Simulation summary

compound  symmetry  method  result
SrZnBr4  I-42m  r2SCAN+rVV10  magnetic moment 0.00 μB/atom
lead lanthanum aluminum sulfide (PbLaAlS$_4$)  P2$_1$, no. 4  HSE06 hybrid DFT  calculated least direct gap 3.32 eV; calculated band gap with spin-orbit coupling 2.79 eV
Cs2LiCrCl6  Fm-3m  r2SCAN+rVV10  volume 25.1 Å³/atom
intermetallic V$_3$Tc$_2$  P4/mmm, no. 123  r2SCAN meta-GGA  volume 13.5 Å³/atom